Computed values

Compound  Symmetry  System  Functional  Remark  Result
Ca2GaSbO6  P21/c  -  HSE06  -  clamped-ion dielectric permittivity ε(∞) 3.74; refractive index n 1.93; birefringence δ 0.008; normal-incidence reflectance below the band gap 0.101; αe 13.0 Å³ per formula unit
Ti3Ba2O8  No. 12  -  r2SCAN  has imaginary modes  most imaginary phonon frequency -93 cm^-1; maximum phonon frequency 730 cm^-1; highest LO phonon frequency at Γ 730 cm^-1
CrK3O4  No. 42  -  r²SCAN+U and HSE06  -  static dielectric constant κ 8.4
Ca2NCl  R-3m  electrons  r²SCAN + SOC  -  (S²σ/τ)_max at T = 300 K 12 ×10¹⁰ W/(m K² s); (S²σ/τ)_max at T = 600 K 32 ×10¹⁰ W/(m K² s); (S²σ/τ)_max at T = 900 K 57 ×10¹⁰ W/(m K² s)